First-principles data

Within SOGGA, tetragonal Au₄Ti (101) (No. 87) (10.1 Å thin film) is found to have a DOS within ~0.2 eV of EF of 0.613 states/eV per atom.